| crystal | symmetry | case | theory | volume [Å³/atom] |
|---|---|---|---|---|
| LaRu2Si2N | I4/mmm | +1.5% uniaxial strain along [110] | GGA-PBEsol | 15.9 |